Compound; Space group; System; Method; Remark; Result
NbZrCN; R3m; at 10 GPa; MACE-MPA-0 (machine-learned potential); -; volume 11.4 Å³ per atom
tetragonal BaTiO3; P4mm; -1% uniaxial strain along [001]; MACE-MPA-0 (machine-learned potential); -; lowest optical phonon at the zone centre (negative if imaginary) -165.8 cm⁻¹
NbW3S8; Imm2; -3% (010) biaxial strain; r2SCAN+D3(BJ); -; "lattice constant a 3.114 Å; lattice constant b 24.70 Å; lattice constant c 5.400 Å; density 7.203 g/cm³; mean distance to the nearest neighbour 2.393 Å; shortest distance from S to its first shell of neighbours 2.387 Å"
W3TaGe2Si6; C2/m; -; SevenNet-l3i5 (machine-learned potential); without LO-TO splitting; highest zone-center phonon 419 cm⁻¹